DFT results

Formula & Symmetry & Method & Result \\
\hline
monoclinic CuF2 & P21/c & r²SCAN & distance to the next valence band of its spin 0.15 eV \\
monoclinic silver gallium chloride (AgGaCl5) & C2/c, monoclinic & r2SCAN+rVV10 & distance to the next valence band of its spin 0.00 eV \\
trigonal Gd2CI2 & P-3m1, trigonal & r2SCAN+rVV10 & distance to the next valence band of its spin 0.00 eV \\
triclinic C22H40N6NiO2 & P-1, triclinic & r2SCAN+rVV10 & distance to the next valence band of its spin 0.67 eV; distance to the valence top of the other spin 0.77 eV \\
orthorhombic strontium copper oxide (SrCu3O4) & Cmmm, orthorhombic & r²SCAN & distance to the next valence band of its spin 0.53 eV \\
monoclinic lithium magnesium neptunium sulfide (Li2Mg3NpS6) & C2/m, monoclinic & r²SCAN & distance to the next valence band of its spin 0.00 eV \\
orthorhombic Tl2AgBr3Cl & Amm2, orthorhombic & r2SCAN+rVV10 & distance to the next valence band of its spin 0.25 eV \\
FeAl2Se4 & I-4 & r²SCAN & distance to the next valence band of its spin 0.87 eV \\